DFT results

formula  space group  functional  least pitch of two waveguides at 1310 nm [nm]
Cu2HgSiSeS3  Cm  MPB, on r²SCAN with the gap of HSE06  1149
TlLuTe2  R-3m  MPB, on r²SCAN+rVV10 with the gap of HSE06  1013
sodium arsenide (NaAs)  P2_1/c  MPB, on r²SCAN with the gap of HSE06  951
copper cadmium aluminum sulfide (CuCd2AlS4)  I-4  MPB, on r²SCAN with the gap of HSE06  1553
T2-Al2C2Mg  P-3m1  MPB, on r²SCAN with the gap of HSE06  1231
CdI2-type SiS2  P-3m1  MPB, on r²SCAN with the gap of HSE06  1228
ordered ZnSe0.75S0.25  R3m  MPB, on r²SCAN with the gap of HSE06  1461
SrBe2N2  I4/mcm  MPB, on r²SCAN with the gap of HSE06  1870
BeLi2O4Si  C222_1  MPB, on r²SCAN with the gap of HSE06  4752
lutetium copper sulfide (LuCu3S3)  R-3  MPB, on r²SCAN with the gap of HSE06  1121
alpha-Cl2Zn  -  MPB, on r²SCAN with the gap of HSE06  3160
inverse spinel Ga2MgO4  Imma  MPB, on r²SCAN+rVV10 with the gap of HSE06  2771
ordered MgTe0.25Se0.5S0.25  R-3m  MPB, on r²SCAN+rVV10 with the gap of HSE06  1365
O3SZn4  I-42m  MPB, on r²SCAN with the gap of HSE06  1887
Al2GeMgN4  Pmn2_1  MPB, on r²SCAN with the gap of HSE06  2035